Computed values

r2SCAN meta-GGA gives the Ti2MoAu2(001) surface in No. 139 a work function of 4.51 eV.
r2SCAN meta-GGA predicts that the ordered PdGe0.5Si0.5(011) surface in No. 11 has a work function of 4.72 eV.
r2SCAN meta-GGA predicts that the GdSn3(110) surface in No. 221 has a work function of 4.08 eV.
r2SCAN meta-GGA gives the Ta2Co2GeSi(10-1) surface in No. 11 (no spin) a work function of 4.29 eV.
r2SCAN meta-GGA gives the ScTi2Tc4(21-37) surface in No. 166 a work function of 3.87 eV.
r2SCAN meta-GGA gives the RbNb2O4(100) surface in No. 38 a work function of 2.33 eV.
r2SCAN meta-GGA gives the Ti3Ge(112) surface in No. 63 a work function of 4.23 eV.
r2SCAN meta-GGA predicts that the (001) surface of CaYNiGa2Si in I-4m2 (no spin) has a work function of 2.29 eV.
r2SCAN meta-GGA predicts that the W2Co3Si Laves phase(21-30) surface has a work function of 4.45 eV.
r2SCAN meta-GGA predicts that the (101) surface of SrCaLaCu2ZnSi3 in C2/m has a work function of 3.54 eV.
r2SCAN meta-GGA gives the Ta3VN4(11-20) surface in No. 187 a work function of 4.69 eV.
r2SCAN meta-GGA gives the ZrAs2(111) surface in No. 129 a work function of 4.53 eV.